Simulation summary

Task: estimate the HSE result for a neutral missing Ti atom (site 1 of 2) in rhombohedral Ba₃Ti₄O₉ (R3̄m) (32-atom host supercell).
Answer: net spin moment of the cell 4 μB and largest spin moment on one atom 0.825 μB

Task: estimate the SCAN+rVV10 result for monoclinic La₆RuTe₅ (C2/m) (remark: doubtful: it includes the strain energy of another functional's geometry).
Answer: energy of formation -1.53 eV per atom

Task: estimate the r²SCAN result for TiNb3Al8 (Cm).
Answer: mean distance from Ti to its 12 nearest neighbours 2.837 Å and mean distance from Nb to its 12 nearest neighbours 2.848 Å

Q: What does BEEF-vdW give for In at the Ge position in tetragonal ordered RuGe₀.₂₅Si₀.₇₅ (P4/mmm) (substituted fraction x = 1/4)?
A: The density of states within about 0.4 eV of the Fermi level is 0.222 states/eV per atom.

Task: estimate the r²SCAN result for the (100) facet of tetragonal Lu₂Ni₂In (P4/mbm) (7.2 Å thin film) (remark: doubtful).
Answer: density of states within about 0.2 eV of the Fermi level 0.685 states/eV per atom

Q: What does GGA-PBEsol give for a (110) slab of CuGaTe₂ (around 8 angstroms thick, outermost tellurium swapped out for selenium)?
A: The ionization potential is 4.93 eV.

Task: estimate the GGA-PBEsol result for the (110) facet of CsCl-type LaAg (Pm3̄m) (8.0 Å thin film).
Answer: density of states within about 0.2 eV of the Fermi level 1.260 states/eV per atom

Q: What does GGA-PBEsol give for the (010) facet of orthorhombic Ru₃Ga₂Al (Cmmm) (6.3 Å thin film)?
A: The surface energy is 2.00 J/m².

Task: estimate the MACE-MPA-0 (machine-learned potential) result for a neutral missing Sc atom (next to 6 Ag, 2 Cu and 6 Sc) in orthorhombic Sc₆Ag₅Cu (Immm) (24-atom simulation cell, with respect to the elemental phases).
Answer: defect formation energy 1.48 eV

Task: estimate the LAK result for monoclinic Mo₂WVSe₅Te₃ (Pm).
Answer: density of states within about 0.4 eV of the Fermi level 0.385 states/eV per atom

Q: What does r²SCAN give for a (101̄0) slab of Ta₂NbP₃ (approximately 10 Å in thickness, {11-20}-oriented in the parent hexagonal frame, tungsten in place of the outermost tantalum)?
A: The work function is 4.35 eV.

Q: What does vdW-DF3-opt1 give for Pb at the Ga position in orthorhombic ScIrGa (Pnma) (substituted fraction x = 1/8) (remark: doubtful: it includes the strain energy of another functional's geometry)?
A: The substitution energy is 1.61 eV.

Q: What does MACE-MPA-0+D3(BJ) (machine-learned potential) give for tetragonal KLi₂VO₄ (I4̄2m)?
A: The volume is 12.6 Å³ per atom.

Q: What does GGA-PBEsol give for orthorhombic Y₂SeSTe (Imm2)?
A: The bulk modulus is 44 GPa.

Task: estimate the HSE result for a neutral missing La atom (site 1 of 5) in tetragonal La₁₄YAl (P4/mmm) (32-atom host supercell).
Answer: density of states within about 0.4 eV of the Fermi level 1.191 states/eV per atom

Q: What does r²SCAN give for the (112̄0) facet of rhombohedral Cd₄HgS₂Se₃ (R3m) (8.5 Å thin film)?
A: The electron affinity is 4.35 eV.

Task: estimate the r²SCAN result for cubic MgLaZnIn (F4̄3m).
Answer: volume 24.5 Å³ per atom

Task: estimate the AM05 result for Co at the Al position (site 1 of 2) in trigonal Sc₉Al₃O₂ (P3̄m1) (Co doping level: 16.7%).
Answer: density of states within about 0.4 eV of the Fermi level 0.829 states/eV per atom, spin polarisation near the Fermi level -1.15 %, net spin moment of the cell 0.426 μB and largest spin moment on one atom 0.788 μB

Q: What does rVV10 give for Li2ReI6 (P-31m) (remark: not the ground state)?
A: The net moment is 0.33 μB per atom.

Task: estimate the HSE result for a neutral F vacancy in MnS2O6F2 (P-3) (33-atom cell).
Answer: computed widest gap near the Fermi level 4.203 eV, computed gap between filled and empty levels 2.092 eV, net spin moment of the cell 14 μB and largest spin moment on one atom 4.566 μB

Q: What does PBEsol+DMFT give for a neutral missing Fe atom in tetragonal TaFePt₂ (I4/mmm) (36-atom host supercell)?
A: The largest lasting moment of a d shell in the paramagnet is 2.047 μB and the largest instantaneous moment of a d shell is 2.443 μB.

Task: estimate the GGA-PBEsol result for the (010) surface of AuAl (Pnma) (8.8 Å film).
Answer: work function 4.32 eV

Task: estimate the HSE result for a neutral Al vacancy (site 1 of 2) in Al2TaNbO8 (Cm) (36-atom cell, from the pure elements).
Answer: defect formation energy 13.86 eV

Q: What does r²SCAN give for the (10-10) surface of Mg3La3Ir2Au (P-62m) (13.1 Å film)?
A: The density of states within about 0.2 eV of the Fermi level is 0.603 states/eV per atom.

Task: estimate the GGA-PBEsol result for tetragonal CaPd₂Ag₄ (I4/mmm).
Answer: density of states within about 0.4 eV of the Fermi level 0.343 states/eV per atom

Q: What does GGA-PBEsol give for Ge at the N position in monoclinic ZnCN₂ (C2) (substituted fraction x = 1/16)?
A: The substitution energy is 3.97 eV.

Q: What does GGA-PBEsol give for Ca at the Mg position in tetragonal MgSc₃Ni₂ (P4/mmm) (Ca doping level: 25%)?
A: The density of states within about 0.4 eV of the Fermi level is 0.838 states/eV per atom.

Task: estimate the HSE result for C at the O position (5-fold site) in tetragonal Ti₄O₅ (I4/m) (C doping level: 20%).
Answer: density of states within about 0.4 eV of the Fermi level 0.171 states/eV per atom

Q: What does HSE12 give for the (100) facet of orthorhombic Cd₄HgSeTe₄ (Imm2) (9.1 Å thin film)?
A: The electron affinity is 3.75 eV.

Q: What does r²SCAN give for N substituting for C (next to 6 Hf) in Hf2Ta4C5 (C2/m) (1 in 15)?
A: The density of states within about 0.4 eV of the Fermi level is 0.281 states/eV per atom.

Q: What does GGA-PBEsol give for orthorhombic K₄Ag₂SbBi (Amm2)?
A: The volume is 33.9 Å³ per atom.

Task: estimate the HSE result for a (010) slab of BaRh₂In₅ (about 8 Å thick, orientation given in the ordered crystal's axes, with zinc in place of the outermost indium).
Answer: computed band gap 0.00 eV